First-principles data

Crystal, Symmetry, System, Method, Remark, Highest phonon wavenumber at q = 0 (without LO–TO splitting) [cm-1]
thortveitite (Sc2Si2O7), "C2/m, monoclinic", pressurized to 3 GPa, PBEsol, without LO-TO splitting, 1151
ScTaO4, "I41/a, tetragonal", -, r2SCAN+D3(BJ)-ATM, without LO-TO splitting, 814
PdIn, "Pm-3m, cubic", -, MACE-MPA-0 (machine-learned potential), without LO-TO splitting, 131
Nb2Pt, "I4/mcm, tetragonal", pressurized to 9 GPa, PET-MAD-S 1.6 (machine-learned potential), without LO-TO splitting, 284